rev-vdW-DF2 gives trigonal Se8SnV2Zr (space group P-3m1) (nonmagnetic calculation) a lattice constant a of 3.596 Å, a lattice constant c of 24.09 Å, a density of 5.806 g/cm³ and a mean distance to the nearest neighbour of 2.608 Å.